First-principles data

Within r2SCAN, CaGe(PO4)2 (C2/c) (at 300 K) is found to have a median free path (heat carriers) of 20 nm, a median speed (heat carriers) of 3.6 km/s and a median lifetime (heat carriers) of 4.4 ps.